Formula	Case	Method	Remark	Aluminum-27 A-tensor principal value closest to zero [MHz]	Aluminum-27 A-tensor principal value ranked second by magnitude [MHz]	Aluminum-27 A-tensor principal value with the largest magnitude [MHz]
w-AlN	Hf(Al)–Sc(Al) complex, charge 0, spin 1/2, about C1 symmetry, nucleus: Al with 4 N at 1.88 to 1.89 Å, 5.4 Å from the atom with the most spin	hybrid DFT (HSE06)	the isotropic part lacks core polarization	18.3	18.5	21.0